Simulation summary

Q: What does r²SCAN give for RbBS8 (C2)?
A: The mass density is 2.27 g/cm³, the decomposition energy (negative if stable) is 46 meV per atom and the cohesion energy is 3.44 eV/atom.